AlNbO$_{4}$ (space group P2$_{1}$2$_{1}$2), neutral vacant oxygen site (VO) (next to 1 Al and 2 Nb), calculated in a cell of 24 atoms / HSE06 / mean outward relaxation of the nearest neighbours around the defect -0.015 angstrom / largest atomic shift in the host crystal 0.183 angstrom
Pd$_{12}$In$_{3}$Sb (space group P4/mmm) / rev-vdW-DF2 / mean density of states in a window of roughly ±0.4 eV centred on E$_{F}$ 0.652 states/eV per atom
Ti$_{6}$AuGa$_{5}$(001) surface (space group Immm), t$_{film}$ = 5.9 Å / r²SCAN+SOC / work function Φ 4.0 eV
rock-salt TiC (space group Fm-3m), Re substituting for Ti, 1 in 16 / r²SCAN / mean density of states in a window of roughly ±0.4 eV centred on E$_{F}$ 0.254 states/eV per atom